formula  system  functional  d(P–Si) at the TS (bond formed) [Å]  d(Cl–Si) at the TS (bond formed) [Å]  R(P-Cl) in the transition-state geometry, bond broken [Å]  lower bound on the TS imaginary frequency [1/cm]
H-terminated Si(001)-(2×1) except at the reaction site  reaction PCl3(g) → PCl2* + Cl* (dissociative adsorption) at neighbouring atoms of two dimers in one row (bare Si and bare Si), 2.36 nm² slab cell  r²SCAN+rVV10  2.44  2.80  2.59  104